Computed values

## Nb(110) bearing 3.3 terrace F per nm², etch step *NbF4 + *F → NbF5(g) (the Nb is an adatom, and takes F from the terrace), 1.23 nm² cell
r2SCAN+rVV10 results
remark: not checked against measurements; no saddle was found
activation barrier: 4.10 eV

## monoclinic HfO2, Rh interstitial, net spin 0 μB at charge +1 and 1 μB at charge 0
r²SCAN results
remark: one charge is never the lowest (negative U); from an extrapolated curve; such values missed their lab check
relaxation energy (charge 0, from the geometry of charge +1): 1.33 eV
Huang Rhys factor (charge 0, from the geometry of charge +1): 55

## vacancy-compensated Al-doped Pca2₁ HfO2, Al on 6.25% of cation sites and vacancies on 1.56% of O sites, (111) film at -1% biaxial strain, one quasi-random Hf30Al2O63 cell
r2SCAN+rVV10 results
volume per cation site: 32.47 Å³
mean polar displacement of the anions from their fluorite sites: 0.244 Å
mean in-plane stress (positive if tensile): -3.8 GPa

## lone Pd ad-atom on Pt(110)
GGA-PBEsol results
distance to the nearest Pt atom (at the easiest hop's saddle): 2.50 Å
height above the clean surface's outermost atom (at the easiest hop's saddle): 1.41 Å
Bader charge (at the easiest hop's saddle): 0.12 e
magnitude of its Hirshfeld spin moment (at the easiest hop's saddle): 0.00 μB

## gaseous TaF4Cl, name: chlorotetrafluorotantalum
ωB97M-V//ωB97X-D3(BJ) results
change in the cation's energy on relaxing from the neutral's geometry: -1.62 eV
change in the anion's energy on relaxing from the neutral's geometry: -0.57 eV

## bare W(110), inhibitor layer of tris(dimethylamino)(methyl)silane (bound by SiMe(NMe2)3 → SiC5H15N2* + C2H6N*), 1.48 nm² cell, 0.7 molecules per nm²
r2SCAN+rVV10 results
fraction of the surface covered by the molecules' van der Waals spheres: 0.49
diameter of the widest opening: 6.8 Å
mean height of the molecules' top atoms above the surface: 4.7 Å

## vacancy-compensated Sc-doped Pca2₁ HfO2, Sc on 6.25% of cation sites and vacancies on 1.56% of O sites, (001) film at -2% biaxial strain, one quasi-random Hf30Sc2O63 cell
r2SCAN+rVV10 results
volume per cation site: 32.25 Å³
mean polar displacement of the anions from their fluorite sites: 0.285 Å
mean in-plane stress (positive if tensile): -10.2 GPa

## CN* → C* + N* on CN-precovered Ru(0001) (3.9 CN/nm²), 1.02 nm² cell
harmonic transition-state theory on rev-vdW-DF2 results
remark: this method missed its lab check on clean surfaces' barriers
log10 of the forward rate constant in s⁻¹ (200 °C): -3.0
log10 of the forward rate constant in s⁻¹ (300 °C): -0.3
log10 of the forward rate constant in s⁻¹ (400 °C): 1.6
log10 of the backward rate constant in s⁻¹ (300 °C, per site at unit coverages): -4.0

## the reaction Ta((CH3)3CN)(N(CH3)2)(NH2)* + H* → Ta((CH3)3CN)(NH2)* + HN(CH3)2* on N-terminated ε-TaN(10-11)
harmonic transition-state theory on optB88-vdW//rev-vdW-DF2 results
remark: the same calculation in rev-vdW-DF2 missed its lab check on barriers; the saddle is only one stage's, and another may be higher; a much lower path may exist; DFT didn't follow the whole path
log10 of the forward rate constant in s⁻¹ (200 °C, per site at unit coverages): -9.7
log10 of the forward rate constant in s⁻¹ (300 °C, per site at unit coverages): -5.8
log10 of the forward rate constant in s⁻¹ (400 °C, per site at unit coverages): -3.0
log10 of the backward rate constant in s⁻¹ (300 °C, per site at unit coverages): 2.2

## gaseous IrI4, name: iridium tetraiodide
ωB97M-V//ωB97X-D3(BJ) results
remark: not checked against measurements; spin-contaminated
vertical ionization energy: 8.45 eV

## pristine copper (111) substrate, surface Cu atom (bonded to H and 9 Cu; level with the adsorbate-free surface's top heavy atom; one of 3 alike) beside reacted SiH3Cl (split into ClH2Si (on Cu) and H (on Cu)), coverage 1.14 per nm²
RPBE ΔSCF on r2SCAN+rVV10 geometries results
remark: its lab check passed, but had no case like this; other products may be lower
core-level Cu 2p3/2 binding energy (from the Fermi level, calibrated to one measured line): 932.75 eV
core-level Cu 2p3/2 binding-energy shift (relative to the substrate's own line): -0.06 eV

## rock salt GaN with Be on 8.33% of the cation sites and O on 8.33% of the anion sites, stress-free, one quasi-random Ga44Be4N44O4 cell
r2SCAN+rVV10 results
effective coordination number of Ga: 5.9
mean bond length of Ga: 2.093 Å
effective coordination number of Be: 3.0
mean bond length of Be: 1.715 Å
effective coordination number of N: 5.4
mean bond length of N: 2.054 Å

## aqueous-phase scission of the gallium–oxygen bond in GaF2(H2O)-OGa(OH)2(H2O) (a molecular model for Ga2O3) by the HF2⁻ ion, 3 further explicit waters, etchant at 1 mol/L, a path on which the metal first binds the new group
r2SCAN-D4/SMD//B3LYP-D4 results
remark: this method missed its lab check; the change with temperature is unreliable; the metal has fewer neighbors than in many solids, so may react far more easily than its film; the metal may hold too few waters; ωB97M-V's barriers on metals are below measured ones; forms with a further bridge, which can be much lower, were left out
log10 of the Eyring rate per bond in s⁻¹ (80 °C, 1 mol/L of etchant): 8.2

## silver at the Σ13 (431)[-111] symmetric tilt boundary of body-centered cubic Mo, one solute atom per 1.01 nm²
GGA-PBEsol results
remark: only its sign in r2SCAN was checked against measurements
Rice-Wang change in the work of separation per solute atom (negative if embrittling) (solute left where the cleavage finds it): -0.97 eV

## Ag2CaGe2 (I4/mmm, no. 139)
RPBE results
remark: not checked against measurements
Fermi surface area summed over both spins: 19.2 Å⁻²
mean Fermi velocity: 8.84 ×10⁵ m/s
density of states at the Fermi level: 0.300 states/(eV atom)

## gaseous RuCl3(OH)⁻, quartet, anion of: trichloro(hydroxo)ruthenium
ωB97X-D3(BJ) results
zero-point energy: 0.466 eV
lowest harmonic wavenumber: 44 cm-1
highest harmonic wavenumber: 3853 cm-1